DFT results

[r2SCAN+SOC] Sc4IrCu2Al (R-3m, #166), Cu-site Pd, substituted fraction x = 1/8: N(E) within ~0.4 eV of EF = 0.560 states/eV per atom
[HSE06 hybrid DFT] Cu6InSi (Pmm2, #25), neutral Cu monovacancy (site 3 of 4), simulation box of 32 atoms: N(E) within ~0.4 eV of EF = 0.242 states/eV per atom
[v2-sregTM] LaIn2Sn (P4/mmm, #123): N(E) within ~0.4 eV of EF = 0.509 states/eV per atom
[r2SCAN+rVV10] CoPdNi2 (Cm, #8), neutral antisite Ni on the Co sublattice, simulation box of 36 atoms: N(E) within ~0.4 eV of EF = 1.080 states/eV per atom, near-EF spin polarization = -68.17 %, total spin magnetic moment of the cell = 32.46 Bohr magnetons, largest atomic spin magnetic moment = 2.099 Bohr magnetons